{"formula": "YTaO4", "sg": "P21", "xc": "MACE-MPA-0 (machine-learned potential)", "θD^el [K]": 459.7}
{"formula": "lanthanum iridium silicide (LaIrSi₃)", "sg": "No. 107", "xc": "r2SCAN meta-GGA", "remark": "doubtful: it includes the strain energy of another functional's geometry", "formation energy [eV/atom]": -0.90}